First-principles data

Task: estimate the r²SCAN+rVV10 result for HgCdCl4 (C2/m, No. 12).
Answer: field gradient Vzz (Cd) 1.76 ×10²¹ V/m² and field gradient's asymmetry (Cd) 0.45

Task: estimate the r²SCAN+rVV10 result for Y6VBi2 (P-62m, No. 189).
Answer: field gradient Vzz (V) 3.01 ×10²¹ V/m², field gradient's asymmetry (V) 0.00, quadrupole coupling size (V) 3.79 MHz, highest NQR line (V) 0.811 MHz, field gradient Vzz (Bi) -0.61 ×10²¹ V/m² and field gradient's asymmetry (Bi) 0.00

Task: estimate the r2SCAN result for YMnGe (P4/nmm, No. 129).
Answer: field gradient Vzz (Y) 0.82 ×10²¹ V/m², field gradient's asymmetry (Y) 0.00, field gradient Vzz (Mn) 0.40 ×10²¹ V/m², field gradient's asymmetry (Mn) 0.00, quadrupole coupling size (Mn) 3.18 MHz and highest NQR line (Mn) 0.953 MHz

Q: What does r²SCAN+rVV10 give for Rb4OTe (Cmcm, No. 63)?
A: The field gradient Vzz (O) is 2.01 ×10²¹ V/m², the field gradient's asymmetry (O) is 0.67, the quadrupole coupling size (O) is 1.24 MHz, the highest NQR line (O) is 0.347 MHz, the field gradient Vzz (Te) is -3.49 ×10²¹ V/m² and the field gradient's asymmetry (Te) is 0.90.